Calculations on VTa5N6 [#189] with rSCAN yield a DOS within ~0.4 eV of EF of 0.141 states/eV per atom.